Simulation summary

formula  space group  system  method  result
Sc2Nb3Ge4  Pnma  (100) surface, ending in 3 Ge over 3 Nb  r²SCAN  tensile surface stress averaged over directions 0.2 N/m
Ca4(CN2)N2  Pnma  (101) facet, terminated by Ca over N, N (out of CN), Ca, C (out of CN) and N  r²SCAN  filled surface states above valence top 0.24 eV; empty surface states below conduction bottom 0.80 eV; tensile surface stress averaged over directions 0.4 N/m